r²SCAN+rVV10 run on amorphous SiO2 (4.1 OH/nm²), etch step (*O)3Si(OH) + HF(g) + MeOH(g) → (*O)3SiF + CH3OH(g) + H2O(g) (HF replacing OH, with MeOH as the proton's relay), starting geometry around one Si atom: Si-O bonds of 1.59, 1.61, 1.64 and 1.65 Å, in a cell of 1.45 nm² (remark: one patch of a glass that a learned potential made; one site of one small amorphous model; the surface is metastable, as it has a lower form) finished: d_Si-F (new bond, product) = 1.56 Å
r²SCAN+rVV10 run on Si(110), with one F on each top Si atom, etch step (*Si)(*SiF)2SiF + HF(g) → (*Si)(*SiF)SiF2 + *SiHF (HF breaking the Si-Si chain bond), 1.25 nm² cell finished: equilibrium length of the product's new Si-F bond = 1.61 Å, equilibrium length of the product's new Si-H bond = 1.51 Å
r²SCAN+rVV10 run on Si0.5Ge0.5(100)-(2×1), with one F on each dimer atom, etch step (*Ge)(*GeF)(*Si)SiF + F(g) → (*Ge)(*Si)SiF2 + *GeF• (F• breaking the Si-Ge dimer bond, from the Si side), at a site where one Si atom starts bonded to F at 1.59, Si at 2.36, Ge at 2.39, Ge at 2.47 Å, 1.22 nm² cell (remark: one random arrangement of the alloy) finished: d_Si-F (new bond, product) = 1.60 Å
r²SCAN+rVV10 run on β-Si3N4(0001) with surface densities of 6.0 NH2/nm² and 6.0 NH/nm², etch step (*N)2(*NH)Si(NH2) + FNO(g) → (*N)2(*NH)SiF + NH2(NO)(g) (FNO replacing NH2), surface area of 1.50 nm² per cell finished: d_Si-F (new bond, product) = 1.61 Å